Computed values

Within B2GP-PLYP-D3(BJ)//ωB97X-D3(BJ), gaseous Mo(iPrCp)⁻ (septet, anion of: (isopropylcyclopentadienyl)molybdenum) (remark: the singlet is spin-contaminated, so the true gap may differ much) is found to have an electronic energy of the singlet relative to the septet of 0.43 eV.

Within rev-vdW-DF2, surface-bound SiHCl<sub>3</sub> on silicon-terminated TaSi<sub>2</sub>(10-12) (remark: some starts fell apart, so it may be short-lived) is found to have an adsorption zero-point energy difference, adsorbed minus free state of 0.02 eV, a q<sub>ads</sub> (Bader) of -0.04 e, a ΔWF on adsorption, 1.53 nm² per adsorbate of -0.26 eV and a wavenumber of the stiffest harmonic adsorbate mode of 2236 cm⁻¹.

Within ωB97M-V//PBE0-D3(BJ), the gas-phase reaction MoEt4 → MoEt3 + Et is found to have a BDE at 298 K of 244.4 kJ mol⁻¹, a Δ<sub>r</sub>G (298 K, 1 bar) of 185 kJ mol⁻¹, a Δ<sub>r</sub>G (500 K, 1 bar) of 143 kJ mol⁻¹ and a Δ<sub>r</sub>G (700 K, 1 bar) of 102 kJ mol⁻¹.

A Si atom (bonded to 1 H at 1.50 Å and 3 Si at 2.36 to 2.40 Å; bonded to the added H; 2.4 Å into the Si from the interface) at a Si vacancy with added 2 H (charge +1; spin moment 1 μB; 3.8 Å into the Si from the interface) in a stack of Si(001)–Si<sub>3</sub>N<sub>4</sub> interface was studied in HSE06 ΔSCF (remark: atoms' shifts narrowly missed their lab check; one small model of the interface; the mean of any spin-split line; the frozen core made Si's shifts 12% too large in test molecules), where its Si 2p core-level shift relative to the same atom in the defect-free structure equals 0.41 eV.

trifluoroacetylacetone (enol) adsorbed on α-cristobalite SiO2(101) with 2.4 OSiMe3 and 2.4 OH per nm² (coverage 0.61 × 10¹⁴ cm⁻², molecular state) was studied in r²SCAN+rVV10 (remark: not checked against measurements; distant slab atoms move, so it may depend on the cell's size; one of several forms of this termination; at best metastable, as a reacted form is lower in r2SCAN+rVV10), where its E<sub>ads</sub> (negative for stable adsorption) equals -0.74 eV.

Within r²SCAN+rVV10, the 180° domain wall on (010) in polar orthorhombic (Pca21) ZrO<sub>2</sub> (with the tetragonal pattern reversed and the polar layers in register, which is locally Pbca, strained across the polar axis by +1.5% along a and 0% along b) is found to have a Zr mean bond length (domain interior) of 2.168 Å, a mean Zr bond length at the domain wall of 2.166 Å and a mean bond length of Zr at the moving wall's transition state of 2.205 Å.

gaseous Si(SiH3)F2 (name: difluoro(silyl)silicon) was studied in ωB97M-V//ωB97X-D3(BJ), where its ΔE<sub>relax</sub> (cation, neutral geometry → cation geometry) equals -1.06 eV and its E(anion, optimized) − E(anion, neutral geometry) equals -0.65 eV.

hydrogen transfer from adsorbed SiHN(C(CH<sub>3</sub>)(NCH<sub>3</sub>))(CH<sub>3</sub>) to the Ni/Si-terminated NiSi(111) surface leaving adsorbed SiN(C(CH<sub>3</sub>)(NCH<sub>3</sub>))(CH<sub>3</sub>) was studied in RPBE//rev-vdW-DF2 (remark: the surface itself rearranges; the top lies below the separated reactants or products), where its activation energy from the adsorbed reactant equals -0.35 eV.